Formula	Symmetry	Functional	Remark	Result	observed
KLi5S3	C2/m	GGA-PBE	-	theoretical energy gap 2.7 eV	-
ordered Mg1.5Cd1.5Bi2	Pm	r²SCAN	-	mass density 7.28 g/cc; formation energy ΔEcp relative to the most competing phases 25 meV atom⁻¹; cohesive energy (E_coh) 1.88 eV per atom; D(EF) 0.15 per eV per atom	-
LiZn4As3	R-3m	r²SCAN	-	formation enthalpy -0.3 eV per atom	-
Fe3Si2O8	C2/m	r2SCAN+U	-	mass density 4.45 g/cc; formation energy ΔEcp relative to the most competing phases 113 meV atom⁻¹	Fe3Si2O8 (laihunite, P21/c): density 4.09 g/cm³
NbMnAl	P-62m	r²SCAN	-	mass density 6.09 g/cc; cohesive energy (E_coh) 4.64 eV per atom; D(EF) 0.448 per eV per atom	-
InCl	P4/nmm	r2SCAN+rVV10	-	formation energy ΔEcp relative to the most competing phases 34 meV atom⁻¹	-
Ba2Bi2O2Se3	C2/m	r2SCAN+rVV10	-	compression modulus 44 GPa	-
SrCo3O6	Cm	r2SCAN+U	-	atomic volume 12 Å³/atom	-
Ba(IO3)2	Fdd2	GGA-PBE	-	formation enthalpy -1.0 eV per atom	Ba(IO3)2 (C2/c): formation enthalpy -997.5 kJ/mol (298 K)
BaS2O7	C2	r²SCAN	-	theoretical Eg (direct) 6.69 eV	-
VTcBr2Cl4	C2	r²SCAN	-	highest magnetic moment on any atom 2.20 Bohr magnetons; net magnetization 0.00 T; energy of the lowest non-ferromagnetic order relative to the ferromagnetic state -92 meV per magnetic atom	-
Li4Ti3O7	P1	r2SCAN+U	-	net magnetization 0.0 μ_B/atom	-
CsCuF4	P4/nmm	r²SCAN	-	highest magnetic moment on any atom 1.07 Bohr magnetons; net magnetization 0.00 T; energy of the lowest non-ferromagnetic order relative to the ferromagnetic state -279 meV per magnetic atom	-
Cr2S3	P-31c	r²SCAN	the magnetic order is undecided	highest magnetic moment on any atom 2.70 Bohr magnetons; net magnetization 0.20 T; energy of the lowest non-ferromagnetic order relative to the ferromagnetic state -20 meV per magnetic atom	Cr2S3 (hexagonal): ordered moment 2.1 μB (for Cr, neutron diffraction)
BeH2P2O5	I213	HSE	-	theoretical Eg (direct) 8.43 eV	-
LaAg2Sn	Fm-3m	GGA-PBE	-	shear modulus G 17 GPa; Young's modulus 47 GPa	-